Calculations on the etch step (*Si)2(*SiF)SiF + HF(g) → (*Si)(*SiF)SiF2 + *SiH (HF breaking the Si-Si back bond; doped with As; As in place of a subsurface Si, two bonds from the site) on (2×1) Si(100) with one fluorine atom chemisorbed on each atom of the surface dimers (periodic slab with a lateral area of 1.18 nm²) with RPBE//r²SCAN+rVV10 (remark: not checked against measurements; a state is metallic, and so sensitive to the k-mesh; for very heavy doping, and the dopant's effect is uncertain by about 0.1 eV) yield an E(product) − E(separated reactants) of -0.21 eV.
Calculations on the model's 2 O atoms bonded to two Ti and two Zr in the orthorhombic Hf0.5Zr0.5O2 in a stack of TiN(111)/o-Hf$_{0.5}$Zr$_{0.5}$O$_{2}$/TiN(111) heterostructure with extra O at an areal density of 5.6 nm⁻² with PBEsol on r²SCAN geometries (remark: atoms' shifts narrowly missed their lab check; one small model of the interface; the oxide has a head-to-head domain wall; the shift's zero is unsure by a few tenths of an eV) yield a mean initial-state O 1s binding-energy shift (relative to the mean line 3 to 5.5 Å from the metal in the orthorhombic Hf0.5Zr0.5O2) of -0.59 eV, a lowest initial-state O 1s binding-energy shift (relative to the mean line 3 to 5.5 Å from the metal in the orthorhombic Hf0.5Zr0.5O2) of -0.68 eV and a highest initial-state O 1s binding-energy shift (relative to the mean line 3 to 5.5 Å from the metal in the orthorhombic Hf0.5Zr0.5O2) of -0.50 eV.
Calculations on the reaction S(g) → S(surface) on S-adsorbed Cu(110) (θ = 8.4 S/nm², initially adsorbate-free surface) (lateral cell area of 0.72 nm²) with rev-vdW-DF2//r²SCAN+rVV10 (remark: r2SCAN+rVV10 missed its lab check; a rebuilt layer, which a real surface needn't reach) yield a mean ΔE$_{rxn}$ from zero up to this coverage of -4.50 eV.
With r2SCAN, we obtain for an O atom (bonded to 1 In and 2 Ga at 1.81 to 2.15 Å) in non-crystalline InGaZnO$_{4}$ formed by cooling at 270 kelvin per picosecond (pristine, quenched model 6) (remark: such values missed their lab check; a learned potential made the glass) an oxygen-17 quadrupolar coupling C_Q of -4.40 MHz and an asymmetry η$_{Q}$ of the quadrupole coupling tensor of 0.82.
With transition-state theory with Eckart tunneling on PBE0-D3(BJ)//ωB97X-D3(BJ), we obtain for the gas-phase reaction Si(CH3)3(OCH3) + Si(OH)2(OSiH3)2 → Si(CH3)3(OSi(OH)(OSiH3)2) + CH3OH (second reactant: a molecular model of a geminal silanol; surface modeled: silica) (remark: not checked against measurements) a log10 of the high-pressure-limit rate constant (cm³ molecule⁻¹ s⁻¹) at 100 °C of -30.0, a log10 of the high-pressure-limit rate constant (cm³ molecule⁻¹ s⁻¹) at 200 °C of -27.3, a log10 of the high-pressure-limit rate constant (cm³ molecule⁻¹ s⁻¹) at 300 °C of -25.5 and a log10 of the high-pressure-limit rate constant (cm³ molecule⁻¹ s⁻¹) at 400 °C of -24.2.
With transition-state theory on optB88-vdW//r²SCAN+rVV10, we obtain for tetrakis(dimethylamido)zirconium adsorbed on a full inhibitor layer of (dimethylamino)trimethylsilane (bound by SiMe3(NMe2) + H* → SiC3H9* + C2H7N; 3.0 per nm²), less one molecule per cell, on hydroxylated monoclinic ZrO2(-111), with 4.5 bridging OH per nm² (1.33 nm² cell) (remark: not checked against measurements; with estimated vibrations) an activation energy of non-dissociative desorption at 250 °C (Arrhenius) of 1.14 eV, a common logarithm of k$_{des}$ in s⁻¹ for the molecularly adsorbed species leaving intact at 150 °C of 9.6 and a common logarithm of k$_{des}$ in s⁻¹ for the molecularly adsorbed species leaving intact at 250 °C of 12.2.
Calculations on interstitial H in HfO2 (space group Pca21) (charge -1, C1 symmetry, local vibrational mode: the highest of 3) with r2SCAN yield a proportion of the vibrational mode's kinetic energy localised on the hydrogen of the defect of 0.98.
Calculations on the gas-phase ligand-exchange reaction BBr$_{3}$ + SiH$_{2}$Cl$_{2}$ → BBr$_{2}$Cl + SiH$_{2}$BrCl with r²SCAN-D4//ωB97X-D3(BJ) (remark: not checked against measurements) yield an activation enthalpy at 298 K relative to the separated reactants on the singlet surface of 106.1 kJ mol⁻¹.